First-principles data

formula; symmetry; method; result
Na2SmTbSe4; P2/m, #10; r²SCAN+rVV10; "5d orbital population per Sm atom (occupied states) 1.8; 5d orbital population per Tb atom (occupied states) 1.8; 4p orbital population per Se atom (occupied states) 4.9; centroid of the occupied Se 4p PDOS (E_VBM = 0) -1.62 eV"
Au8In; I4/mmm; DFT (r2SCAN); "5d orbital population per Au atom (occupied states) 9.7; centroid of the occupied Au 5d PDOS (EF = 0) -4.49 eV; 5s orbital population per In atom (occupied states) 1.3; centroid of the occupied In 5s PDOS (EF = 0) -6.36 eV; 5p orbital population per In atom (occupied states) 2.4; centroid of the occupied In 5p PDOS (EF = 0) -4.46 eV"
MnIn2PaO6; R3, #146; r²SCAN+U; "3d orbital population per Mn atom (occupied states) 5.1; centroid of the occupied Mn 3d PDOS (EF = 0) -4.57 eV; 5s orbital population per In atom (occupied states) 0.6; centroid of the occupied In 5s PDOS (EF = 0) -8.10 eV; 5p orbital population per In atom (occupied states) 0.7; centroid of the occupied In 5p PDOS (EF = 0) -6.38 eV"
Rb5Cd2Tl11; Amm2, #38; DFT (r2SCAN); "4p orbital population per Rb atom (occupied states) 6.0; centroid of the occupied Rb 4p PDOS (EF = 0) -13.12 eV; 4d orbital population per Cd atom (occupied states) 10; centroid of the occupied Cd 4d PDOS (EF = 0) -9.19 eV; 6s orbital population per Tl atom (occupied states) 1.6; centroid of the occupied Tl 6s PDOS (EF = 0) -5.98 eV"
La6Co2Ag; Immm, #71; DFT (r2SCAN); "5d orbital population per La atom (occupied states) 2.3; centroid of the occupied La 5d PDOS (EF = 0) -1.44 eV; 4f orbital population per La atom (occupied states) 0.2; centroid of the occupied La 4f PDOS (EF = 0) -1.25 eV; 3d orbital population per Co atom (occupied states) 7.9; centroid of the occupied Co 3d PDOS (EF = 0) -1.60 eV"
BaPtPuO6; P-31c, #163; DFT (r2SCAN); "5f orbital population per Pu atom (occupied states) 4.8; centroid of the occupied Pu 5f PDOS (E_VBM = 0) -1.96 eV; 2p orbital population per O atom (occupied states) 4.7; centroid of the occupied O 2p PDOS (E_VBM = 0) -3.30 eV"
La3Ga3Ge2; Cmcm, #63; DFT (r2SCAN); "5d orbital population per La atom (occupied states) 2.1; centroid of the occupied La 5d PDOS (EF = 0) -2.04 eV; 4f orbital population per La atom (occupied states) 0.1; centroid of the occupied La 4f PDOS (EF = 0) -1.71 eV; 4s orbital population per Ga atom (occupied states) 1.1; centroid of the occupied Ga 4s PDOS (EF = 0) -6.62 eV"
L21 DyAg2In; -; DFT (r2SCAN); "5p orbital population per In atom (occupied states) 2.7; centroid of the occupied In 5p PDOS (EF = 0) -2.47 eV"
KSn4(PO4)3; R3c; DFT (r2SCAN); "3p orbital population per P atom (occupied states) 1.1; centroid of the occupied P 3p PDOS (E_VBM = 0) -5.61 eV; 2p orbital population per O atom (occupied states) 5.0; centroid of the occupied O 2p PDOS (E_VBM = 0) -3.43 eV"
BiCoF5; C2/c, #15; r²SCAN+U; "2p orbital population per F atom (occupied states) 5.7; centroid of the occupied F 2p PDOS (E_VBM = 0) -3.91 eV"
Pd2Au3Bi4; C2/m, #12; DFT (r2SCAN); "6p orbital population per Bi atom (occupied states) 3.1; centroid of the occupied Bi 6p PDOS (EF = 0) -3.27 eV"
La6GaSn; P4/mmm, #123; DFT (r2SCAN); "5d orbital population per La atom (occupied states) 2.3; centroid of the occupied La 5d PDOS (EF = 0) -1.16 eV; 4f orbital population per La atom (occupied states) 0.1; centroid of the occupied La 4f PDOS (EF = 0) -0.84 eV; 4s orbital population per Ga atom (occupied states) 1.2; centroid of the occupied Ga 4s PDOS (EF = 0) -5.63 eV"
YPd2Sn; P6_3/mmc, #194; DFT (r2SCAN); "5p orbital population per Sn atom (occupied states) 2.9; centroid of the occupied Sn 5p PDOS (EF = 0) -2.99 eV"
CoRh2Pt9; P4/mmm, #123; DFT (r2SCAN); "3d orbital population per Co atom (occupied states) 7.5; centroid of the occupied Co 3d PDOS (EF = 0) -2.83 eV; 4d orbital population per Rh atom (occupied states) 8.2; centroid of the occupied Rh 4d PDOS (EF = 0) -2.62 eV; 5d orbital population per Pt atom (occupied states) 8.9; centroid of the occupied Pt 5d PDOS (EF = 0) -3.64 eV"
C13H13NO4; C2, #5; r²SCAN+rVV10; "2p orbital population per C atom (occupied states) 2.8; centroid of the occupied C 2p PDOS (E_VBM = 0) -4.36 eV; 1s orbital population per H atom (occupied states) 0.7; centroid of the occupied H 1s PDOS (E_VBM = 0) -5.25 eV; 2p orbital population per O atom (occupied states) 4.5; centroid of the occupied O 2p PDOS (E_VBM = 0) -3.50 eV"
Ce2Ni2Zn; Immm; DFT (r2SCAN); "5d orbital population per Ce atom (occupied states) 2.8; centroid of the occupied Ce 5d PDOS (EF = 0) -2.16 eV; 4f orbital population per Ce atom (occupied states) 1.1; centroid of the occupied Ce 4f PDOS (EF = 0) -0.61 eV; 3d orbital population per Ni atom (occupied states) 8.8; centroid of the occupied Ni 3d PDOS (EF = 0) -2.13 eV"